First-principles data

compound	symmetry	theory	result
triclinic Cu₂InAlSe₃S	P1, triclinic	r2SCAN shifted to the HSE06 gap	calculated onset above band gap 0.06 eV; onset of direct absorption at 10 per μm 2.69 eV; direct absorption at 589 nm 4.9 per μm; efficiency of an ideal solar cell 0.5 μm thick by direct absorption 28.4 %
CaPd2Si2	P4/nmm	r2SCAN	absorption of a small sphere in water (400 to 700 nm) 35 μm²/μm³; absorption of a small sphere in water (700 to 1350 nm) 4.2 μm²/μm³
Ba3CaFe2O9	P63/mmc	r2SCAN+U	net magnetic moment 0.00 μB/atom
orthorhombic ZrNiSi₂	Immm, orthorhombic	r2SCAN	mean Bader charge (Zr) 1.57 e; mean Bader charge (Ni) -1.12 e; mean Bader charge (Si) -0.23 e
cubic TiTa₃	Fm3̄m, cubic	r2SCAN	bulk modulus 168 GPa
monoclinic Sr₂Ag₂In	C2/c, monoclinic	r2SCAN	mean Bader basin volume (Sr) 21.7 Å³; mean Bader basin volume (Ag) 30.5 Å³; mean Bader basin volume (In) 37.2 Å³
tetragonal Cs₂PdI₂Br₄	I4/mmm, tetragonal	r2SCAN+rVV10	distance to the next valence band 0.00 eV
monoclinic Y₄MgSe₇	Cm, monoclinic	r2SCAN+rVV10	field gradient Vzz (Mg) -0.51 ×10²¹ V/m²; field gradient's asymmetry (Mg) 0.25; quadrupole coupling size (Mg) 2.47 MHz; highest NQR line (Mg) 0.733 MHz